a CrPd3Au(001) slab (C2/c) (9.0 Å thick film) was studied in r2SCAN meta-GGA (remark: not the ground state), where its specific surface energy equals 1.35 J/m^2. Within DFT (PBEsol), the (100) surface of YZrBi (I4/mmm) (8.5 Å film) is found to have a specific surface energy of 1.37 J/m^2. The (100) surface of Sc2MoSi2 (P4/mbm) (10.0 Å film) was studied in r2SCAN meta-GGA, where its specific surface energy equals 2.33 J/m^2. a BeZn4S3Te2(11-20) slab (R3m) (5.9 Å thick film) was studied in DFT-LDA (remark: doubtful: it includes the strain energy of another functional's geometry), where its specific surface energy equals 0.39 J/m^2.